DFT results

compound & symmetry & functional & remark & enthalpy of mixing ΔH_mix from the C222 end members Ga2AlP3 and Sc2AlP3 [meV per atom] \\
\hline
Sc3GaAl2P6 & No. 21 & PBEsol & doubtful: the cell and its end members may not have kept one structure & -20.55 \\